DFT results

monoclinic indium sulfide (C2/m) / r²SCAN+rVV10 / average atomic basin volume of indium from Bader analysis: 18.6 Å³ / average atomic basin volume of sulfur from Bader analysis: 29.8 Å³
triclinic Tl2HgGe2Cl6 (P-1) / r²SCAN+rVV10 / average atomic basin volume of thallium from Bader analysis: 32.0 Å³ / average atomic basin volume of mercury from Bader analysis: 33.9 Å³ / average atomic basin volume of germanium from Bader analysis: 18.8 Å³ / average atomic basin volume of chlorine from Bader analysis: 30.3 Å³
monoclinic Ti2Pt2SnGe (Pm) / r²SCAN / average atomic basin volume of titanium from Bader analysis: 10.7 Å³ / average atomic basin volume of platinum from Bader analysis: 25.6 Å³ / average atomic basin volume of tin from Bader analysis: 21.1 Å³ / average atomic basin volume of germanium from Bader analysis: 18.2 Å³
monoclinic KBa2V2F11 (C2/m) / r²SCAN+U / average atomic basin volume of potassium from Bader analysis: 23.0 Å³ / average atomic basin volume of barium from Bader analysis: 22.5 Å³ / average atomic basin volume of vanadium from Bader analysis: 7.6 Å³ / average atomic basin volume of fluorine from Bader analysis: 15.3 Å³
Ni4Cu4Ga (I4/mmm) / r²SCAN / average atomic basin volume of nickel from Bader analysis: 11.2 Å³ / average atomic basin volume of copper from Bader analysis: 11.0 Å³ / average atomic basin volume of gallium from Bader analysis: 11.7 Å³
hexagonal Ag6AuIn (P-6m2) / r²SCAN / average atomic basin volume of silver from Bader analysis: 17.3 Å³ / average atomic basin volume of gold from Bader analysis: 20.4 Å³ / average atomic basin volume of indium from Bader analysis: 18.0 Å³
orthorhombic KAgThS3 (Cmcm) / r²SCAN+rVV10 / average atomic basin volume of potassium from Bader analysis: 21.3 Å³ / average atomic basin volume of silver from Bader analysis: 19.9 Å³ / average atomic basin volume of thorium from Bader analysis: 20.6 Å³ / average atomic basin volume of sulfur from Bader analysis: 30.6 Å³
NaCl-type strontium oxide / r²SCAN / average atomic basin volume of strontium from Bader analysis: 17.0 Å³ / average atomic basin volume of oxygen from Bader analysis: 17.3 Å³
monoclinic Y6SiS5 (C2/m) / r²SCAN / average atomic basin volume of yttrium from Bader analysis: 15.4 Å³ / average atomic basin volume of silicon from Bader analysis: 31.9 Å³ / average atomic basin volume of sulfur from Bader analysis: 27.6 Å³
orthorhombic Y11Co4Zn9 (Cmmm) / r²SCAN / average atomic basin volume of yttrium from Bader analysis: 17.0 Å³ / average atomic basin volume of cobalt from Bader analysis: 21.9 Å³ / average atomic basin volume of zinc from Bader analysis: 25.8 Å³
triclinic FeAlW2O8 (P-1) / r²SCAN+U / average atomic basin volume of iron from Bader analysis: 7.7 Å³ / average atomic basin volume of aluminum from Bader analysis: 3.3 Å³ / average atomic basin volume of tungsten from Bader analysis: 9.6 Å³ / average atomic basin volume of oxygen from Bader analysis: 11.8 Å³
Sc4Rh2PdAu (R-3m) / r²SCAN / average atomic basin volume of scandium from Bader analysis: 10.5 Å³ / average atomic basin volume of rhodium from Bader analysis: 24.7 Å³ / average atomic basin volume of palladium from Bader analysis: 23.4 Å³ / average atomic basin volume of gold from Bader analysis: 26.0 Å³
MgZnNI (Pnma) / r²SCAN / average atomic basin volume of magnesium from Bader analysis: 6.4 Å³ / average atomic basin volume of zinc from Bader analysis: 14.8 Å³ / average atomic basin volume of nitrogen from Bader analysis: 19.5 Å³ / average atomic basin volume of iodine from Bader analysis: 42.5 Å³
PdCuAuIn (F-43m) / r²SCAN / average atomic basin volume of palladium from Bader analysis: 16.6 Å³ / average atomic basin volume of copper from Bader analysis: 12.6 Å³ / average atomic basin volume of gold from Bader analysis: 19.4 Å³ / average atomic basin volume of indium from Bader analysis: 15.7 Å³
V5W2Ir (I4/mmm) / r²SCAN / average atomic basin volume of vanadium from Bader analysis: 10.5 Å³ / average atomic basin volume of tungsten from Bader analysis: 18.6 Å³ / average atomic basin volume of iridium from Bader analysis: 21.4 Å³
ZrRhSn (P-62m) / r²SCAN / average atomic basin volume of zirconium from Bader analysis: 14.5 Å³ / average atomic basin volume of rhodium from Bader analysis: 21.8 Å³ / average atomic basin volume of tin from Bader analysis: 20.7 Å³